DFT results

Calculations on tetragonal Nb7Pt (I4/mmm) with r2SCAN+SOC yield a DOS within ~0.2 eV of EF of 0.730 states/eV per atom.

With AM05, we obtain for orthorhombic CsRbLi2Hg2S4 (Cmm2) a calculated band gap of 2.43 eV.

Calculations on monoclinic NbW2CN2 (Cm) with PBEsol yield a polycrystalline longitudinal sound velocity of 7.311 km s⁻¹, a transverse acoustic velocity vT in polycrystalline form of 4.312 km s⁻¹ and a Debye temperature from elastic wave velocities of 653.7 K.

With vdW-DF2, we obtain for trigonal In2Ga2PAs3 (P3m1) (+3.6% strain along the [0001] axis, no transverse cell relaxation) a ΔE vs. the undeformed cell of 10.34 meV/atom and a uniaxial stress σ (positive in tension) of 3.049 GPa.

Calculations on monoclinic Be2Zn3CdSe2Te4 (C2) (+1% axial strain in the [100] direction) with PBEsol yield a calculated direct gap Eg,dir of 1.260 eV.

Calculations on triclinic HfZrPb4 (P-1) with HSE06 yield a DOS within ~0.4 eV of EF of 0.340 states/eV per atom and an excess enthalpy over a mechanical mixture of Cmcm ZrPb2 and Cmcm HfPb2 of -0.217 meV/atom.

With HSE06, we obtain for monoclinic Nb2Ti2CN3 (P2/m) (remark: doubtful: it includes the strain energy of another functional's geometry) a ΔEf of -1.26 eV per atom.

Calculations on monoclinic CdScGaSe2Te2 (C2) with OFR2 yield a V/N of 30.9 Å³/atom.

Calculations on cubic Ni7Zn (Fm-3m) with MACE-MPA-0 (machine-learned potential) yield a V/N of 11.1 Å³/atom.

With r2SCAN+D4, we obtain for trigonal BiSeCl (P3m1) a calculated band gap of 1.63 eV.

With r2SCAN, we obtain for TiN (R3m) a calculated band gap of 0.00 eV. Experimentally, TiN (rock-salt (B1), Fm-3m) has a band gap of 0 eV (a metal, no gap).

With PBEsol, we obtain for BeMg3S2Se2 (R3m) a conduction-band effective mass of 0.22 m_0.